Simulation summary

HSE06 on r2SCAN geometries predicts that monoclinic β-Ga₂O₃ (C2/m) with 4.17% of the Ga atoms replaced by Pb (1.6×10²¹ cm⁻³) (ordered array of neutral impurities, 6 nearest-neighbor O, pure host's r2SCAN lattice, local symmetry Cs, spin-orbit coupling neglected) (remark: not checked against measurements) has a computed undoped band-gap energy Eg0 of 4.149 eV. r2SCAN on HSE06 geometries gives the F–vacancy complex (F_O–V_Ge) in hexagonal GeO₂ (charge 0, spin 1/2, about C1 symmetry, nucleus: Ge with 4 O at 1.74 to 1.77 Å, 1.77 Å from the atom with the most spin) a CQ(⁷³Ge) of 6.50 MHz and an atomic spin population (Voronoi partitioning) of -0.008 electrons. rev-vdW-DF2//r2SCAN+rVV10 predicts that BCl₃ on a graphite(0001) slab (intact molecule, surface coverage 0.77 nm^-2) (remark: not checked against measurements) has an adsorption energy, defined as E(adsorbate/surface) − E(surface) − E(free adsorbate) of -0.40 eV. binary-encounter-Bethe (BEB) theory on G0W0 levels//ωB97X-D3(BJ) gives gaseous WS2 (name: tungsten disulfide) (remark: not checked against measurements; a ground state's spin is unsure) a total ionization cross section at an incident electron energy of 70 eV of 14.0 Å², a total ionization cross section at an incident electron energy of 100 eV of 13.0 Å², a total ionization cross section at an incident electron energy of 200 eV of 9.71 Å², a total ionization cross section at an incident electron energy of 500 eV of 5.45 Å² and a total ionization cross section at an incident electron energy of 1000 eV of 3.25 Å². RPBE//rev-vdW-DF2 gives the reaction Al(CH3CH(CH2)CH3)2(iPr-amd)* → Al(CH3CH(CH2)CH3)(iPr-amd)* + CH3CH(CH2)CH3* on Al/Cu-terminated θ-CuAl2(101) (iPr-amd: N,N'-diisopropylacetamidinate) (remark: this method puts whole depositions too far uphill) a reaction energy with each species adsorbed separately of -0.98 eV. r2SCAN predicts that Mo migration along the coincidence-lattice interface of Ir(111) with Si-terminated 3C-SiC(111) (4:3 lattice match, 30° rotation, strains of 1.9% and 1.9% in SiC) (remark: this method missed its lab check; an idealized interface) has an Em(Mo_Ir–V_Ir) along [1̄01] of 3.04 eV and an Em(Mo_Ir–V_Ir) along [12̄1] of 3.04 eV. G0W0@ωB97X-D3(BJ)//ωB97X-D3(BJ) predicts that gaseous FeOBr2 (name: dibromooxoiron) (remark: not checked against measurements) has a negative of the energy of occupied level 19 relative to vacuum, counted from the highest, degenerate levels grouped of 15.7 eV, a negative of the energy of occupied level 20 relative to vacuum, counted from the highest, degenerate levels grouped of 16.3 eV, a negative of the energy of occupied level 21 relative to vacuum, counted from the highest, degenerate levels grouped of 24.3 eV, a negative of the energy of occupied level 22 relative to vacuum, counted from the highest, degenerate levels grouped of 28.8 eV and a negative of the energy of occupied level 23 relative to vacuum, counted from the highest, degenerate levels grouped of 29.9 eV. PBEsol on HSE06 geometries gives the S–Zr complex (S_N–Zr_Al) in AlN (charge 0, spin 1, about C3v symmetry, nucleus: N with 4 Al at 1.92 to 1.96 Å and 1 Zr at 2.46 Å, 2.46 Å from the atom with the most spin) a ¹⁴N Fermi contact hyperfine constant of -1.22 MHz, a nitrogen-14 anisotropic hyperfine parameter (A∥ − a)/2 of -0.61 MHz, a ¹⁴N nuclear quadrupole coupling constant of 0.41 MHz and an atomic spin population (Voronoi partitioning) of 0.072 electrons. ωB97M-V//r2SCAN+rVV10 predicts that the ligand transfer F* + B(CH3)3 → CH3* + BF(CH3)2, which hands CH3 to a top Al atom (originally bonded to 5 F) on α-AlF₃(112̄0) surface (A = 1.39 nm² per surface cell) (remark: not checked against measurements) has an energy of the deepest well located, relative to the separated reactants of -1.01 eV and a reaction energy from the most strongly bound state found to the separated products of 1.18 eV. G0W0@ωB97X-D3(BJ)//ωB97X-D3(BJ) gives gaseous PMe2 (name: dimethylphosphorus) (remark: not checked against measurements) a negative of the energy of occupied level 7 relative to vacuum, counted from the highest, degenerate levels grouped of 15.0 eV, a negative of the energy of occupied level 8 relative to vacuum, counted from the highest, degenerate levels grouped of 15.2 eV, a negative of the energy of occupied level 9 relative to vacuum, counted from the highest, degenerate levels grouped of 17.2 eV, a negative of the energy of occupied level 10 relative to vacuum, counted from the highest, degenerate levels grouped of 17.8 eV, a negative of the energy of occupied level 11 relative to vacuum, counted from the highest, degenerate levels grouped of 22.6 eV and a negative of the energy of occupied level 12 relative to vacuum, counted from the highest, degenerate levels grouped of 23.8 eV. r2SCAN-D4/SMD//B3LYP-D4 predicts that the aqueous cleavage of the Si-N bond of Si(SiH3)(NH2)2-NHSiH3 (a cluster model of silicon-rich nitride) by water (helped by H3PO4) (3 additional explicit water molecules, 1 M etchant, associative mechanism) (remark: this method missed its lab check; the change with temperature is unreliable; probably overstates the barrier, as another protonated group would leave first; another of the molecules may react from a side branch more easily; ωB97M-V's Si-N barriers are far below those from measured etch rates) has a log10 of the per-bond transition state theory rate in s⁻¹ at 80 °C in 1 M etchant of 7.5. r2SCAN gives a Ga atom (bonded to 4 O; 3.35 Å from the defect) at interstitial H (charge -1; as H on metal; nearest metals In at 1.8 Å, In at 1.9 Å, In at 3.1 Å, In at 3.3 Å and Ga at 3.4 Å) in amorphous In-Ga-Zn oxide (In:Ga:Zn = 3:1:1) (remark: not checked against measurements; a learned potential made the glass; usually not the lowest form at this charge; without the cell's charged background, about 0.2 eV higher per unit of positive charge; with the core hole its sign may differ) an initial-state chemical shift of the Ga 1s binding energy from its mean in the defect-free film of -0.28 eV and a change in the atom's initial-state Ga 1s binding energy on introducing the defect of -0.10 eV. rev-vdW-DF2 gives the reaction HfH(cyclo[CCHCHCHCH])* → Hf(cyclo[CCHCHCHCH])* + H* on Hf/N-terminated HfN(100) (remark: this method puts whole depositions too far uphill) a reaction energy with each species adsorbed separately of 0.98 eV. r2SCAN predicts that asymmetric Σ75 boundary between bcc Mo grains with (3 4̄ 0) and (2 1̄1 10) boundary planes, misorientation 52.2°, with an interstitial N atom (site no. 133 of 147 in order of increasing energy from a machine-learning potential, 0.67 solutes per nm²) has a min. N-Mo interatomic distance, d_min of 1.91 Å, a Bader partial charge on the N solute of -1.54 e and a Voronoi polyhedron volume of the N impurity of 9.1 Å^3. r2SCAN+rVV10 gives a C atom (in C2H5; bonded to 3 H and C, and to W of the surface; one of 2 alike) of the adsorbed product of the step ZnEt* → Zn* + Et* (earlier: ZnEt2 dissociates at its bond to Et) on bare W(110) slab (adsorbed at a surface density of 0.88 × 10¹⁴ per cm²) (remark: the product may have lower forms) a C-H bond length (min) of 1.09 Å, a length of the longest carbon–hydrogen bond of 1.15 Å, a r(C-C) of 1.52 Å, a C–W(surf) bond length of 2.53 Å and a height along the surface normal, measured from the adsorbate-free slab's topmost heavy atom of 2.6 Å. transition-state theory with Eckart tunneling on ωB97M-V//ωB97X-D3(BJ) gives the gas-phase reaction Ga(CH₃O)₂(CH₃) + CH₃OH → Ga(CH₃O)₃ + CH₄ (remark: this method missed its lab check on rates) a log10 of the high-pressure-limit rate constant (cm³ molecule⁻¹ s⁻¹) at 100 °C of -23.7, a log10 of the high-pressure-limit rate constant (cm³ molecule⁻¹ s⁻¹) at 200 °C of -21.9, a log10 of the high-pressure-limit rate constant (cm³ molecule⁻¹ s⁻¹) at 300 °C of -20.7 and a log10 of the high-pressure-limit rate constant (cm³ molecule⁻¹ s⁻¹) at 400 °C of -19.7. ωB97M-V/SMD//B3LYP-D4 gives transition state 1 of aqueous Ge-Si bond cleavage in GeH₂(OH)-SiH₃, modelling SiGe, by OH⁻ as the attacking anion with N(CH₃)₄⁺ as the cation (3 further explicit waters, etchant at 1 mol/L, its parts already together, associative path; at this point: Ge-O forms and H transfer) a Wiberg bond index (WBI) for the Ge-Si bond to the departing group of 0.97, an IAO net charge q(Ge) of the central atom of 0.64 e, an IAO partial charge of the leaving silicon atom of 0.41 e and a Wiberg bond order of the Ge–O bond being formed of 0.13. PBEsol + Landauer transport gives S impurity at the fcc Rh Σ9 (114)[11̄0] symmetric tilt GB (substitutional at Rh site, 0.82 solute atoms/nm²) (remark: the same calculation in r2SCAN missed its lab check on pure metals' clean boundaries; may not be converged) a segregation-induced change in GB specific resistance of 0.049 fΩ m², a RA product of 0.467 fΩ m², a R̄ of 52.4 % and a specific Landauer conductance (per unit area) of 1.121 ×10¹⁵ S/m². RPBE on r2SCAN+rVV10 geometries predicts that a single Ta atom on a free-standing 1H-MoS₂ sheet one layer thick, with one S vacancy on its upper face, stretched 4% biaxially (remark: not checked against measurements; from below, a trap on the path costs more to leave; leaving the opening costs more) has an Ea for penetration of the sheet from above, from the landing site of 2.39 eV and an Ea for penetration of the sheet from below, from the landing site of 0.57 eV. HSE06 on r2SCAN geometries gives a Ga atom (neighbours O at 1.77, 1.83 and 1.88 Å; nearest metal In at 2.85 Å; 2.5 Å from the defect) at an O vacancy holding one H (charge 0; as H on metal; the missing O was bonded to 1 In, 1 Ga and 2 Zn; nearest metals Zn at 2.0 Å, Zn at 2.0 Å, Ga at 2.5 Å, In at 2.6 Å and Ga at 3.3 Å) in amorphous InGaZnO4 (remark: not checked against measurements; a learned potential made the glass; this method's Ga and In couplings were 30 to 70% too small in two measured radicals; the isotropic part lacks core polarization; this form is never the stable one in HSE06) a ⁶⁹Ga isotropic hyperfine coupling constant of 405 MHz, a ⁶⁹Ga principal HFCC (smallest in magnitude) of 362 MHz, a gallium-69 principal hyperfine parameter A of intermediate magnitude of 365 MHz and a principal ⁶⁹Ga HFCC (largest in magnitude) of 487 MHz. r2SCAN-D4/SMD//B3LYP-D4 predicts that the aqueous oxidation of the Si-Si bond of Si(BH3⁻)(SiH3)(OH)-SiH3 (a cluster model of silicon with boron) by H2O2 (alternative path (not the lowest found) via multi-step oxidation, 3 extra explicit waters, 1 M etchant) (remark: this method missed its lab check) has a Gibbs free energy barrier at 25 °C (largest rise from the reactants or any preceding minimum) of 119.2 kJ/mol. HISS predicts that a regular Ge-O bond near the interface of GeO2 on Ge(001) (1.4 Å into the amorphous GeO2 from interface 1, total charge 0, reaction: among the atoms of Ge-O + H2O, a step that breaks Ge-O and O-H and forms Ge-O and O-H) (remark: one path at one site in one model; a more direct path may be much lower; more than one step, with one saddle converged; not checked against measurements) has a forward barrier height of 0.70 eV and a reverse reaction barrier of 0.43 eV. LAK on r2SCAN geometries predicts that an O atom (bonded to 1 In, 1 Ga and 1 Zn; 2.75 Å from the defect) at interstitial H (charge +1; as a hydroxyl; nearest metals Zn at 2.3 Å, Zn at 2.4 Å, Ga at 2.8 Å, Zn at 3.1 Å and Ga at 3.2 Å) in a-In–Ga–Zn–O with cation ratio In:Ga:Zn = 1:1:2 (remark: such values missed their lab check; a learned potential made the glass) has a ¹⁷O quadrupolar coupling constant C_Q of 5.22 MHz. r2SCAN predicts that a Ga atom (bonded to 4 O; 3.90 Å from the defect) at an O vacancy holding two H (charge 0; as two H on metals; the missing O was bonded to 1 In, 1 Ga and 1 Zn; nearest metals Ga at 1.8 Å, Zn at 1.9 Å, In at 2.2 Å, Ga at 3.2 Å and Ga at 3.5 Å) in amorphous In-Ga-Zn oxide (In:Ga:Zn = 3:2:1) (remark: not checked against measurements; a learned potential made the glass; with the core hole its sign may differ) has an initial-state chemical shift of the Ga 1s binding energy from its mean in the defect-free film of 0.35 eV and a change in the atom's initial-state Ga 1s binding energy on introducing the defect of -0.04 eV.